Q: What does r2SCAN-L give for OsPdP [F4̄3m]?
A: The volume is 15 Å³/atom.